{"compound": "hexagonal Ti₆Zn₂C", "space_group": "P-62m, No. 189", "method": "HSE06", "density of electronic states g(E) within roughly 0.2 eV on either side of the Fermi level [states/eV per atom]": 0.631}
{"compound": "monoclinic Sr₂IrCd", "space_group": "Cm, No. 8", "system": "+1.5% biaxial strain in the (001) plane", "method": "r2SCAN", "density of electronic states g(E) within roughly 0.2 eV on either side of the Fermi level [states/eV per atom]": 0.686, "mean carrier speed at the Fermi energy [10⁵ m/s]": 4.201, "E_strained − E_unstrained [meV per atom]": 5.238, "average in-plane normal stress (+ tensile, − compressive) [GPa]": 1.516}
{"compound": "rhombohedral TaW₂B₆", "space_group": "R-3m, No. 166", "system": "-1.5% uniaxial strain along [11-20]", "method": "HSE06", "density of electronic states g(E) within roughly 0.2 eV on either side of the Fermi level [states/eV per atom]": 0.247, "E_strained − E_unstrained [meV per atom]": 3.307, "stress along the uniaxial loading direction (positive for tension) [GPa]": -8.322}
{"compound": "orthorhombic Ta₂WTi₃", "space_group": "Amm2, No. 38", "system": "on the lattice of Ta2WMo3", "method": "HSE06", "density of electronic states g(E) within roughly 0.2 eV on either side of the Fermi level [states/eV per atom]": 0.955}
{"compound": "hexagonal Pt₂B", "space_group": "P6₃/mmc, No. 194", "system": "+3.38% shear strain between [0001] and [11-20]", "method": "LDA", "density of electronic states g(E) within roughly 0.2 eV on either side of the Fermi level [states/eV per atom]": 0.575, "E_strained − E_unstrained [meV per atom]": -0.099, "shear stress τ [GPa]": -0.076}
{"compound": "orthorhombic Lu₂Mn₃NiSn₄", "space_group": "C222, No. 21", "system": "on the lattice of Lu2Mn3NiGe4", "method": "PBEsol", "density of electronic states g(E) within roughly 0.2 eV on either side of the Fermi level [states/eV per atom]": 0.506, "spin polarisation of the electronic states near the Fermi level [%]": 9.14, "maximum local spin moment [μ_B]": 1.984}
{"compound": "orthorhombic TaHfMo₂P₄", "space_group": "Pmm2, No. 25", "method": "mBEEF", "density of electronic states g(E) within roughly 0.2 eV on either side of the Fermi level [states/eV per atom]": 0.332}
{"compound": "InAl2", "space_group": "R-3m", "method": "PBEsol", "density of electronic states g(E) within roughly 0.2 eV on either side of the Fermi level [states/eV per atom]": 0.388, "shear modulus (VRH average) [GPa]": 10.33, "VRH Young's modulus [GPa]": 29.01, "elastic constant C11 [GPa]": 66.75, "elastic constant C12 [GPa]": 46.59, "elastic constant C13 [GPa]": 39.06}
{"compound": "monoclinic MgPt₂Si₂", "space_group": "C2/m, No. 12", "method": "r2SCAN", "density of electronic states g(E) within roughly 0.2 eV on either side of the Fermi level [states/eV per atom]": 0.259}
{"compound": "Ta2TiSi2C5", "space_group": "P3m1", "system": "-1.5% biaxial strain in the (11-20) plane", "method": "rMS-RPBEl", "density of electronic states g(E) within roughly 0.2 eV on either side of the Fermi level [states/eV per atom]": 0.280}
{"compound": "orthorhombic Mo₂Ru₃Ag₂Rh", "space_group": "Amm2, No. 38", "method": "HSE03+SOC", "density of electronic states g(E) within roughly 0.2 eV on either side of the Fermi level [states/eV per atom]": 0.550}
{"compound": "monoclinic HfTiSe₂Te₂", "space_group": "P2/m, No. 10", "system": "+2% uniaxial strain along [010], other dimensions held", "method": "optB88-vdW", "density of electronic states g(E) within roughly 0.2 eV on either side of the Fermi level [states/eV per atom]": 0.276, "E_strained − E_unstrained [meV per atom]": 2.487, "stress along the uniaxial loading direction (positive for tension) [GPa]": 1.497}
{"compound": "rhombohedral YPdSi₂", "space_group": "R-3m, No. 166", "method": "PBEsol", "density of electronic states g(E) within roughly 0.2 eV on either side of the Fermi level [states/eV per atom]": 0.352, "mean carrier speed at the Fermi energy [10⁵ m/s]": 6.316, "shear modulus (VRH average) [GPa]": 44.68, "VRH Young's modulus [GPa]": 119.1, "elastic constant C11 [GPa]": 215.3, "elastic constant C12 [GPa]": 118.2}
{"compound": "cubic MgVFe₄", "space_group": "F-43m, No. 216", "method": "PBEsol", "remark": "doubtful", "density of electronic states g(E) within roughly 0.2 eV on either side of the Fermi level [states/eV per atom]": 0.801, "spin polarisation of the electronic states near the Fermi level [%]": -3.29, "shear modulus (VRH average) [GPa]": 94.86, "VRH Young's modulus [GPa]": 238.2, "elastic constant C11 [GPa]": 265.1, "elastic constant C12 [GPa]": 110.8}
{"compound": "TiGaAl", "space_group": "P4/nmm", "method": "HSE06", "density of electronic states g(E) within roughly 0.2 eV on either side of the Fermi level [states/eV per atom]": 0.412}
{"compound": "trigonal Rh₃Zn₂Sb", "space_group": "P-3m1, No. 164", "system": "+1% uniaxial strain along [11-20]", "method": "LDA", "density of electronic states g(E) within roughly 0.2 eV on either side of the Fermi level [states/eV per atom]": 0.570}
{"compound": "orthorhombic MgCuTe₂", "space_group": "Amm2, No. 38", "method": "WC", "density of electronic states g(E) within roughly 0.2 eV on either side of the Fermi level [states/eV per atom]": 0.403, "mean carrier speed at the Fermi energy [10⁵ m/s]": 5.289}
{"compound": "Sc2Cu3Ga", "space_group": "R-3m", "method": "r2SCAN", "density of electronic states g(E) within roughly 0.2 eV on either side of the Fermi level [states/eV per atom]": 0.572}
{"compound": "Cu3Au-type Cu₃Pt", "method": "HSE06", "density of electronic states g(E) within roughly 0.2 eV on either side of the Fermi level [states/eV per atom]": 0.248, "mean carrier speed at the Fermi energy [10⁵ m/s]": 9.702}
{"compound": "hexagonal MgNiP", "space_group": "P-6m2, No. 187", "method": "HSE06", "density of electronic states g(E) within roughly 0.2 eV on either side of the Fermi level [states/eV per atom]": 0.280, "mean carrier speed at the Fermi energy [10⁵ m/s]": 9.668}
{"compound": "orthorhombic Sc₄Sb₃Se", "space_group": "Cmmm, No. 65", "method": "r2SCAN+SOC", "density of electronic states g(E) within roughly 0.2 eV on either side of the Fermi level [states/eV per atom]": 0.301}
{"compound": "tetragonal Mo₄Ru₃Al", "space_group": "P4/mmm, No. 123", "method": "AM05", "density of electronic states g(E) within roughly 0.2 eV on either side of the Fermi level [states/eV per atom]": 0.867}
{"compound": "tetragonal Nb₂VAu₂", "space_group": "I4/mmm, No. 139", "method": "PBEsol", "density of electronic states g(E) within roughly 0.2 eV on either side of the Fermi level [states/eV per atom]": 0.749, "shear modulus (VRH average) [GPa]": 48.51, "VRH Young's modulus [GPa]": 134.6, "elastic constant C11 [GPa]": 254.0, "elastic constant C12 [GPa]": 171.3, "elastic constant C13 [GPa]": 169.2}
{"compound": "YRuGa", "space_group": "P-62m", "method": "HISS", "density of electronic states g(E) within roughly 0.2 eV on either side of the Fermi level [states/eV per atom]": 0.439}
{"compound": "trigonal ZrMoS₃Te", "space_group": "P3m1, No. 156", "method": "r2SCAN+rVV10+SOC", "density of electronic states g(E) within roughly 0.2 eV on either side of the Fermi level [states/eV per atom]": 0.451}
{"compound": "trigonal ZnAgCu", "space_group": "P3m1, No. 156", "method": "PBEsol", "density of electronic states g(E) within roughly 0.2 eV on either side of the Fermi level [states/eV per atom]": 0.264, "mean carrier speed at the Fermi energy [10⁵ m/s]": 11.03, "shear modulus (VRH average) [GPa]": 38.00, "VRH Young's modulus [GPa]": 103.5, "elastic constant C11 [GPa]": 186.9, "elastic constant C12 [GPa]": 95.84}
{"compound": "rhombohedral Ti₂W₃", "space_group": "R-3m, No. 166", "method": "HSE06", "density of electronic states g(E) within roughly 0.2 eV on either side of the Fermi level [states/eV per atom]": 0.874}
{"compound": "tetragonal Fe₃Ni₄Ge", "space_group": "P4/mmm, No. 123", "system": "at 8 GPa", "method": "HSE06", "remark": "doubtful: the cell isn't fully relaxed", "density of electronic states g(E) within roughly 0.2 eV on either side of the Fermi level [states/eV per atom]": 0.292, "spin polarisation of the electronic states near the Fermi level [%]": -17.10, "maximum local spin moment [μ_B]": 3.476}
{"compound": "monoclinic V₅Pt", "space_group": "C2/m, No. 12", "system": "on the lattice of Ta5Pt", "method": "r2SCAN+SOC", "density of electronic states g(E) within roughly 0.2 eV on either side of the Fermi level [states/eV per atom]": 1.074}
{"compound": "monoclinic Cu₂CdGeSeSTe₂", "space_group": "Cm, No. 8", "method": "PBEsol", "density of electronic states g(E) within roughly 0.2 eV on either side of the Fermi level [states/eV per atom]": 0.060}
{"compound": "tetragonal Pt₃CuAl₂", "space_group": "P4/mmm, No. 123", "system": "on the lattice of Rh3CuAl2", "method": "optB86b-vdW", "density of electronic states g(E) within roughly 0.2 eV on either side of the Fermi level [states/eV per atom]": 0.377}
{"compound": "rhombohedral ordered Ga₀.₅Al₀.₅As", "space_group": "R-3m, No. 166", "method": "PBEsol", "density of electronic states g(E) within roughly 0.2 eV on either side of the Fermi level [states/eV per atom]": 0.493, "mean carrier speed at the Fermi energy [10⁵ m/s]": 7.441, "intraband plasma frequency ω_p (isotropic average) [eV]": 7.000, "ab-plane unscreened plasma frequency [eV]": 6.755, "Drude plasma frequency for light polarized along c [eV]": 7.465, "direction-averaged ρλ [10⁻¹⁶ Ω m²]": 9.087}